Compound & Symmetry & System & Theory & Remark & Result \\
\hline
quartz (SiO2) & P3221 & Cu interstitial defect (Cu_i), charge 0, spin 1/2, about C2 symmetry, nucleus: Si with 4 O at 1.64 to 1.71 Å and 1 Cu at 2.33 Å, 2.33 Å from the atom with the most spin & HSE06 & this charge is never the stable one; the isotropic part lacks core polarization & smallest-magnitude principal value of the ²⁹Si hyperfine tensor -227 MHz; intermediate-magnitude principal value of the ²⁹Si hyperfine tensor -232 MHz; ²⁹Si principal hyperfine coupling constant of largest magnitude -283 MHz \\
Pd2Si & P-62m & - & RPBE + defect scattering theory & not checked against measurements; this defect holds the excess only below a site fraction of about 9e-04 at 400 °C; the crystal distorts easily, so it may depend on the cell; a host atom left its site as it relaxed; may depend on the cell's size; another form has nearly the same energy & specific residual resistivity of excess Pd present as Pd_i, per at.% at low concentration 139 micro-ohm cm \\
ZnInGaO4 & R3m & As incorporated on the In sublattice (As_In), ordered model, charge +2, no free-carrier scattering, 1e20 defects/cm³ & r2SCAN + T-matrix and Boltzmann transport & this method missed its lab check on dopants that give free carriers; the defect's scattering is probably a little low; the real, disordered material conducts heat much less well & mean phonon scattering rate at 0.5 THz due solely to defect-induced IFC changes 0.017 ns⁻¹; mean phonon scattering rate at 1 THz due solely to defect-induced IFC changes 0.23 ns⁻¹; mean phonon scattering rate at 1.5 THz due solely to defect-induced IFC changes 1.1 ns⁻¹; mean phonon scattering rate at 2 THz due solely to defect-induced IFC changes 3.8 ns⁻¹; mean phonon scattering rate at 3 THz due solely to defect-induced IFC changes 56 ns⁻¹; mean phonon scattering rate at 4 THz due solely to defect-induced IFC changes 83 ns⁻¹ \\
bare C54-TiSi2(001) & - & reaction Ru(tmm)(CO)3 → Ru(tmm)(CO)2* + CO* (Ru(tmm)(CO)3 = tricarbonyl(trimethylenemethane)ruthenium) at a full inhibitor layer of acetylacetone (enol) (bound by Hacac → C5H7O2* + H*; 2.6 per nm²), 1.57 nm² cell & rev-vdW-DF2//r2SCAN+rVV10 & not checked against measurements; a higher saddle may lie on the way; from a constrained structure, not a true saddle; the inhibitors move aside, over an unknown barrier; the slab has a lower form & TS energy relative to separated reactants 1.91 eV; barrier height measured from the adsorbed state 2.32 eV; ΔE_TS, inhibited minus uninhibited surface, each at its best site 4.17 eV \\
amorphous In-Zn oxide (In:Zn = 1:1) & - & O atom (bonded to 3 In and 1 Zn; 3.89 Å from the defect) at interstitial H (charge -1; as H on metal; nearest metals In at 1.8 Å, Zn at 1.9 Å, In at 2.5 Å, In at 2.8 Å and Zn at 2.8 Å) & LAK on r2SCAN geometries & such values missed their lab check; a learned potential made the glass; usually not the lowest form at this charge & ¹⁷O QCC (C_Q) -1.68 MHz \\
HF attack on a Si(OSiH3)(OH)2-OSiH3 cluster representing SiO2 with Si–O bond rupture in aqueous medium & - & no further explicit waters, etchant at 1 mol/L, associative path & B3LYP-D4/C-PCM & this method missed its lab check & rise in G at 25 °C evaluated between the same two points as the ωB97M-V barrier 108.1 kJ mol⁻¹ \\
SiF3-H + CH3CO3H reaction (Si–H oxidation, aqueous) & - & 3 further explicit waters, etchant at 1 mol/L, multistep oxidation & ωB97M-V/SMD//B3LYP-D4 & this method missed its lab check; B3LYP-D4 and ωB97M-V disagree, so the saddle may be misplaced; probably too high, as this functional overestimates saddles with a long O-O bond & maximum Gibbs energy rise from the reactants or any minimum to a later transition state at 25 °C 74.2 kJ mol⁻¹; per-bond log10 TST rate (rate in s⁻¹) for 1 M etchant at T = 25 °C -0.2; dilute-limit log k at 25 °C (k = second-order Eyring rate constant per bond in M⁻¹ s⁻¹) -0.2 \\
zinc blende AlN with Sc on 25% of the cation sites & - & stress-free, one quasi-random Al36Sc12N48 cell & HSE06 on r2SCAN+rVV10 geometries & not checked against measurements & valence band top measured from that of the wurtzite phase, using anion alignment -0.19 eV; conduction band edge position relative to the wurtzite conduction band edge, aligned at the anions -0.81 eV \\
gas-phase reaction Pt(CO)3(NMe3) → Pt(CO)3 + NMe3 & - & - & PBE0-D3(BJ) & not checked against measurements & bond dissociation enthalpy, ΔH_298 29.8 kJ mol⁻¹; reaction entropy at a temperature of 298 K and a pressure of 1 bar 152 J/(mol K) \\
theta-Al2O3 & C2/m & vacancy of Al next to a vacancy of O, in its lowest form at each charge & DD-r2SCAN & not checked against measurements & E(+1/0) - E_VBM 1.83 eV; pressure dependence of the (+1/0) level above E_V, d(E_T − E_V)/dP -16 meV/GPa; pressure coefficient of the depth of the (+1/0) charge transition level below the conduction band edge 61 meV/GPa \\
a shorted capacitor of polar (Pca21) Hf0.5Zr0.5O2 (001) between Zr(0001) electrodes & - & 8 cation planes thick, ordered alloy, hcp Zr strained to fit the film, abrupt single-domain model, polarization counted from cubic fluorite, planes counted from the interface that the polarization points away from & r2SCAN+rVV10 & not checked against measurements; the electrode is strained by up to 6.6%; an electrode reconstructed & layer-resolved density of states at E_F for cation layer 1 0.19 per eV per cation; layer-resolved density of states at E_F for cation layer 2 0.0086 per eV per cation; layer-resolved density of states at E_F for cation layer 3 0.00066 per eV per cation; layer-resolved density of states at E_F for cation layer 4 9.8e-05 per eV per cation; layer-resolved density of states at E_F for cation layer 5 0.00014 per eV per cation; layer-resolved density of states at E_F for cation layer 6 0.0017 per eV per cation \\
amorphous phase of In-Ga-Zn-O with 10:1:1 cation stoichiometry & - & O atom (bonded to 4 In; 3.29 Å from the defect) at an O vacancy (charge +2; the missing O was bonded to 4 In; nearest metals In at 2.3 Å, In at 2.4 Å, In at 2.4 Å, In at 2.8 Å and In at 3.4 Å) & LAK on r2SCAN geometries & such values missed their lab check; a learned potential made the glass & ¹⁷O QCC (C_Q) -1.42 MHz \\
NiSi2 & Fm-3m & free-standing (100) nanofilm (thickness 2.87 nm), 21 atomic layers, both faces Si-terminated, 300 K, current along [011], by projection on atomic spheres & r²SCAN & - & proportion of conductance from surface states in the ballistic limit (weight within 5 Å of the surface exceeding 75%) 30 % \\
fully oxygen-covered TiN(111), with the O adatoms extending the N sublattice and a third of them carrying H & - & surface O atom (bonded to 3 Ti, and to Al of the adsorbate; 0.1 Å above the adsorbate-free surface's top heavy atom) beside intact adsorbed AlMe2Cl, coverage 1.08 per nm² & r2SCAN+rVV10 & an idealized termination & O–Ti bond length 2.09 Å; O–Al bond length to the adsorbate 1.87 Å \\
conversion of NH* to H* + N* on a δ-Ni2Si(100) slab terminated by its Ni layer (bulk axes b < a < c) & - & - & RPBE//rev-vdW-DF2 & - & transition-state energy relative to the adsorbed reactant 1.63 eV \\
anatase-phase TiO2 in which 1 Sc and 1 Ta replace Ti atoms in a cell of 8 formula units & - & lowest arrangement found, stress-free, space group P-42m & r2SCAN+rVV10 & not checked against measurements & Sc effective coordination number 5.8; maximum scandium offset with respect to its site in the ideal structure 0.00 Å; mean bond distance around Ta 1.963 Å; minimum first-shell bond length R_min of Ta 1.929 Å; Ta effective coordination number 5.8; maximum tantalum offset with respect to its site in the ideal structure 0.00 Å \\
monoclinic HfO2 (space group P21/c) with 12.5% Ce on the cation sublattice, the dopants stacked plane by plane in adjacent cation planes perpendicular to the c axis of the polar phase & - & stress-free, Hf28Ce4O64 cell & r2SCAN+rVV10 & not checked against measurements & bulk modulus K (VRH) 164 GPa; isotropic aggregate shear modulus, (G_V + G_R)/2 91 GPa \\
rhombohedral MoS2 & - & B interstitial defect (B_i), with the pure elements as reservoirs & HSE06 & a lower state may be missing; not checked against measurements & defect formation energy with E_F halfway between the VBM and CBM 3.44 eV; stable charge state q at midgap E_F -1 e; formation energy at the VBM for charge state +1 3.05 eV; formation energy at the VBM for charge state 0 3.54 eV; formation energy at the VBM for charge state -1 4.10 eV \\
electron-impact dissociative attachment of CF3O gas forming COF2 and F⁻ & - & parent molecule: trifluoromethoxy radical & B2GP-PLYP-D3(BJ)//ωB97X-D3(BJ) & not checked against measurements & thermodynamic energy threshold E_thr at 0 K -2.41 eV \\
the reaction CCCHCHCC* + O* → CCCHCCC* + OH* on Mo(321) & - & - & r2SCAN+rVV10//rev-vdW-DF2 & not checked against measurements & reaction energy with each species adsorbed separately 0.85 eV \\
electron-attachment-induced fragmentation of vapor-phase TeOF4 into TeOF3⁻ and neutral F & - & - & PBE0-D3(BJ)//ωB97X-D3(BJ) & not checked against measurements & thermodynamic energy threshold E_thr at 0 K -1.62 eV \\
P21/c ZrO2 with 6.25% Al on the cation sublattice, 1.56% compensating vacancies on the O sublattice and sequential dopant filling of adjacent (010) cation planes (indexed in the polar cell) & - & stress-free, Zr30Al2O63 cell & PBEsol & not checked against measurements & tr(ε_∞)/3 5.16 \\
dissociation of WSF2 into WF2 and S in the gas phase & - & - & ωB97M-V//ωB97X-D3(BJ) & not checked against measurements; a ground state's spin is unsure & ΔE_diss(0 K) 5.10 eV \\
Sn-substituted GaN (P63mc, Ga-site dopant fraction 1.39%, dopant density 6.1×10²⁰ cm⁻³) & - & periodic array of neutral dopants, at the undoped r2SCAN lattice, no spin-orbit coupling & TASK on r2SCAN geometries & not checked against measurements & M_rms·V_cell for dopant scattering of electrons (q = 0.40 Å⁻¹, states 0.65 eV from E_c) 210 eV Å³ \\